Q: What does r2SCAN+rVV10 give for aniline adsorbed on hydroxylated MgO(111), with 13.1 bridging OH per nm² (coverage 1.09 per nm², intact)?
A: The shortest hydrogen bond (N-H···O, from the adsorbate's H to the acceptor) is 2.11 Å and the largest change in N-H bond length on adsorption is 0.015 Å.